{"compound": "ScInAl2O6", "space_group": "#8", "method": "DFT (PBEsol)", "remark": "doubtful", "orientationally averaged effective hole mass (harmonic average) [m0]": 2.265}
{"compound": "Sn4Se3Te", "system": "sheet", "method": "GLLB-SC", "orientationally averaged effective hole mass (harmonic average) [m0]": 0.207}
{"compound": "Hf2SnS2Se4", "space_group": "#156", "method": "rev-vdW-DF2", "remark": "doubtful: the gap is so narrow that the bands may be inverted", "orientationally averaged effective hole mass (harmonic average) [m0]": 0.267}
{"compound": "Al2Se3S2", "space_group": "Cm", "system": "+1% uniaxial strain along [010]", "method": "r2SCAN+D3(BJ)", "orientationally averaged effective hole mass (harmonic average) [m0]": 2.917}